DFT results

MACE-MPA-0 (machine-learned potential) predicts that Bi2Se2ICl in Pmn21 has an atomic volume of 36.2 Å³/atom.